First-principles data

1. BeZn2S3(11-20) surface [P3m1], 7.3 Å thin film: LAK calculated minimum direct band gap 3.802 eV